Simulation summary

Calculations on Zr_Ga in zinc-blende gallium(III) phosphide (space group F-43m) (charge -1, spin 1, about Td symmetry, nucleus: P with 4 Ga at 2.35 to 2.36 Å, 5.98 Å from the atom with the most spin, mean of 12 alike) with PBEsol on HSE06 geometries (remark: a mean over unlike nuclei or directions; the isotropic part lacks core polarization; in a test radical the isotropic part was over 25% off the all-electron value) yield a ³¹P Fermi contact hyperfine constant of 7.35 MHz and a dipolar ³¹P hyperfine coupling T (A∥ = A_iso + 2T) of 0.75 MHz. Calculations on C_P-C_P in zinc-blende indium(III) phosphide (charge +1, spin 1/2, about Cs symmetry, nucleus: P with 4 In at 2.55 to 2.57 Å, 2.55 Å from the atom with the most spin, mean of 2 alike) with r²SCAN on HSE06 geometries (remark: this charge is never the stable one; the isotropic part lacks core polarization) yield a ³¹P Fermi contact hyperfine constant of 81.9 MHz and a dipolar ³¹P hyperfine coupling T (A∥ = A_iso + 2T) of 13.4 MHz.